compound; case; functional; remark; result
isolated slab with 6 metal-atom layers built from bulk antipolar Pbca ZrO2 in the (010) orientation; indexed on a 10.1 × 5.3 × 5.1 Å cell, at -3% biaxial strain, bare; one-shot HSE06 on r²SCAN+rVV10 orbitals and geometries; not checked against measurements; "E_surf (mean of both faces, relative to the equally strained crystal) 1.68 J m⁻²; E_rel (ref. bulk m-phase, P21/c, at zero strain) 551.2 meV per cation; E_bulk(parent crystal, same strain) − E_bulk(monoclinic P21/c, unstrained) 130.0 meV per cation"
a free-standing (111) film of 3 cation layers cut from polar orthorhombic (Pca21) HfO2; polar axis c, with 4 H2O taken up on each face and 1 × (H⁺ taken off on the positive face and H⁺ added on the negative face) per 45 Å² cell; r²SCAN+rVV10; not checked against measurements; "E_surf (mean of both faces, relative to the crystal and free H2O at 0 K) -0.31 J m⁻²; E_form from bulk monoclinic P21/c and free molecular H2O at 0 K -98.1 meV per cation; total energy of the corresponding bulk phase relative to the bulk m-phase (P21/c) 44.8 meV per cation; energy change per cell on H2O uptake, relative to the bare film (negative if favourable) -11.131 eV"
a free-standing (010) film of 8 cation layers cut from polar orthorhombic (Pca21) Hf0.5Zr0.5O2; polar axis c, Hf and Zr in alternate planes, in-plane lattice relaxed, with areas as cut, bare; r²SCAN+rVV10; not checked against measurements; "E_surf (mean of both faces) 2.19 J m⁻²; excess energy over the monoclinic bulk crystal (space group P21/c) 492.5 meV per cation; total energy of the corresponding bulk phase relative to the bulk m-phase (P21/c) 38.7 meV per cation; vacuum-level difference ΔE_vac between the two sides (absolute value) 0.00 eV"